{"compound": "ZrRhAs", "space_group": "Pnma, No. 62", "method": "rVV10", "calculated band gap [eV]": 0.00}
{"compound": "IrNiSi", "space_group": "F-43m", "method": "PET-OMat-S (machine-learned potential)", "longitudinal speed of sound in a polycrystal [km/s]": 5.272, "transverse speed of sound in a polycrystal [km/s]": 2.588, "elastic Debye temperature [K]": 361.0}
{"compound": "(110) Ag4SbSe4 surface", "space_group": "C2/m, No. 12", "system": "14.7 Å film", "method": "DFT-LDA", "remark": "doubtful: it includes the strain energy of another functional's geometry", "surface energy [J/m²]": 0.41}
{"compound": "(11-20) SrLaAsS surface", "space_group": "R3m, No. 160", "system": "8.6 Å film", "method": "r2SCAN meta-GGA", "surface energy [J/m²]": 0.96}